Computed values

When one Cl2 molecule in a-SiO2 (TS geometry at one supercell's bottleneck, ringed by 7 Si and 7 O atoms and centred 2.2 Å from the nearest atom of the empty host, with a closest Cl–O contact of 2.79 Å) is calculated with r²SCAN+rVV10 (remark: a learned potential made the glass), the net molecular charge (Bader) is 0.00 e, the internuclear distance of the molecule's bond is 1.970 Å, the max. atomic displ. (host atoms) is 0.72 Å and the strain energy E_strain of the host glass is 0.80 eV.